DFT results

When an O atom (bonded to 2 In, 1 Ga and 1 Zn at 1.92 to 2.18 Å) in a-In–Ga–Zn–O with cation ratio In:Ga:Zn = 1:2:1 (defect-free, quenched sample 7) is calculated with r²SCAN (remark: such values missed their lab check; a learned potential made the glass; the sign means little, as η is near 1), the ¹⁷O C_Q is -1.65 MHz and the ηQ is 0.92.
We ran r²SCAN on S on the O site in monoclinic gallium oxide (on the O site with 3 Ga neighbours at a mean 1.91 Å, net spin 0 μB at charge +4 and 1 μB at charge +3, in a metastable form at charge +4) (remark: it has rearranged away from the named sites; the same atoms are lower as another defect; one charge is never the lowest (negative U); such values missed their lab check) and found that its effective harmonic phonon energy of the q = +4 potential energy curve in the +4/+3 configuration coordinate diagram is 63 meV and its effective harmonic phonon energy of the q = +3 potential energy curve in the +4/+3 configuration coordinate diagram is 29 meV.
When the surface reaction SiH3Cl* → SiH2Cl* + H* over PtSi(011), Si-terminated, axes b < a < c, with a preadsorbed Pt density of 17.7 per nm² (1.58 nm² cell) is calculated with RPBE//rev-vdW-DF2 (remark: an adsorbed state may be short-lived; the path may rise further; only an estimate, as no saddle converged; further bonds break past the saddle; the top lies below the separated reactants or products), the ETS − E(separately adsorbed products) is 1.32 eV.
When a Ga atom (bonded to 4 O; 3.98 Å from the defect) at an O vacancy (charge +2; the missing O was bonded to 1 In and 3 Zn; nearest metals Zn at 1.8 Å, Zn at 2.0 Å, Zn at 2.2 Å, In at 2.4 Å and Ga at 3.5 Å) in a-In–Ga–Zn–O with cation ratio In:Ga:Zn = 1:1:4 is calculated with r²SCAN (remark: such values missed their lab check; a learned potential made the glass), the ⁷¹Ga quadrupole coupling constant (C_Q) is -12.1 MHz and the ηQ is 0.72.